DFT results

Mg2Pd5Hg2Cd (P4/mmm) by PBEsol, at 300 K with vibrations => PBEsol volume at 300 K including vibrational effects 16.51 Å3/atom
PbNi3N (Pm-3m, cubic) by r2SCAN => formation energy 0.13 eV/atom
Cd2K2GeAs (P4mm, tetragonal) by r2SCAN => net spin moment 0.00 μB/atom
AlTeBr3Cl4 (P-3, trigonal) by r²SCAN+D4 => ρ 3.14 g/cm3, E_compound − E_competing phases 21 meV per atom